## orthorhombic (Pca2_1) HfO2(001) ferroelectric capacitor with Ti-terminated TiN(111) electrodes at zero bias, 8 cation planes thick, rock-salt TiN strained to fit the film, abrupt single-domain model, polarization counted from cubic fluorite, with 1/2 O added and 1/2 H added for each outermost cation at its top interface, polarized toward the top interface
PBEsol on r2SCAN+rVV10 geometries results
remark: not checked against measurements; includes any change in the interface's reconstruction
hydroxylation energy of the stoichiometric interface relative to O2 and H2 at 0 K, uncorrected: -6.22 eV per OH added

## orthorhombic (Pca2_1) Hf0.5Zr0.5O2(001) ferroelectric capacitor with Ta-terminated TaN(111) electrodes at zero bias, 8 cation planes thick, ordered alloy, rock-salt TaN strained to fit the film, abrupt single-domain model, polarization counted from cubic fluorite, with 1/2 O added and 1/2 H added for each outermost cation at its top interface, polarized toward the top interface
LDA on r2SCAN+rVV10 geometries results
remark: not checked against measurements; an electrode reconstructed; an electrode reconstructed in the reference capacitor; includes any change in the interface's reconstruction
hydroxylation energy of the stoichiometric interface relative to O2 and H2 at 0 K, uncorrected: -5.65 eV per OH added